[PBEsol] (0001)-oriented Hg₃Li surface (space group P6₃/mmc), 12.0-Å-thick slab (remark: doubtful: it includes the strain energy of another functional's geometry): E_surf = 0.6 J/m^2
[PBE] Si₇C (space group P-43m), C-site F, on 1 of 4 sublattice sites: ΔE_sub = -2.4 eV
[r2SCAN] BeZn₂S₃ (space group P3m1), Zn-site In (site 2 of 2), In doping level: 5.56%: cell length a = 3.702 Å, cell parameter along the c axis = 9.177 Å, mean dopant-site bond length (CN = 4) = 2.548 Å, ΔV/V (per-atom volumes) = 1.682 %
[PBEsol] WMoO₆ (space group Pm) (remark: doubtful: it includes the strain energy of another functional's geometry): formation energy = -2.1 eV/atom
[PBEsol] Ga4N3As (space group Cm): average DOS within approximately ±0.4 eV of the Fermi level = 0.070 states/eV per atom
[BLYP] wurtzite AlN (space group P63mc), (10-10) surface, 16.3 Å film (remark: doubtful: it includes the strain energy of another functional's geometry): E_surf = 2.2 J/m^2
[PBEsol] HfZrNb₂O₈ (space group I-42m), neutral O-site vacancy (4-fold site), 24 atoms per supercell: maximum change in position of a host atom = 0.419 Å
[PBE+D3(BJ)] ZrSn3Se8 (space group P-3m1), sheet, 1 layer: VBM depth below vacuum = 5.9 eV